First-principles data

We ran ωB97X-D3(BJ) on gaseous NbF4(OiPr)⁺ (doublet, cation of: tetrafluoro(isopropoxo)niobium) (remark: the ion is at best metastable) and found that its stockholder (Hirshfeld) charge on Nb is 1.24 e, its lowest Hirshfeld (stockholder) charge at any one fluorine centre is -0.17 e, its most positive fluorine Hirshfeld atomic charge is -0.15 e, its Hirshfeld charge of the isopropoxy group is 0.43 e, its Hirshfeld spin on Nb is 0.01 and its minimum Hirshfeld spin population on any F atom is 0.00.